According to PBE+U, EuF7HfTl [Cmcm, No. 63] has a volume per atom of 19 Å³/atom.

According to PBE, TaTi [Cmmm, No. 65] (ε_biax = -0.5% in the (010) plane) has a largest Ti–ligand distance in the first coordination shell of 2.849 Å and a perpendicular strain ε_⊥ along the (010) normal of 0.556 %.

At the PBE level, NaSi [C2/c, No. 15] (+2.4% biaxial (001) strain at constant perpendicular cell length) shows a hole effective mass (harmonic mean over directions) of 0.733 m_0.

At the PBEsol level, AlCLa3 [Pm-3m, No. 221] shows a density of states within about 0.2 eV of the Fermi energy of 0.795 states/eV per atom, an isotropic shear modulus μ (Hill approximation) of 36.27 GPa, a VRH-averaged elastic modulus E of 90.59 GPa, a second-order elastic constant C11 of 109.2 GPa, a second-order elastic constant C12 of 35.55 GPa and a second-order elastic constant C44 of 35.89 GPa.

At the PBEsol level, spinel Al2HgS4 shows an E_f of -0.9 eV per atom.

At the rev-vdW-DF2 level, Mo3Te8W [Pmm2, No. 25] (-1% [001] uniaxial strain) shows a volume per atom of 25 Å³/atom.

According to PBE, FeGaLa2O6 [R-3, No. 148] has an E_f of -2.5 eV per atom.

According to r²SCAN, Al4As3P [P-43m] has an E_f of -0.7 eV per atom.